Simulation summary

According to WC, triclinic LaY5AsP5 (P1) (remark: doubtful: it includes the strain energy of another functional's geometry) has an energy of mixing from LaY5As6 and LaY5P6 in the C2/m structure of 2.071 meV/atom.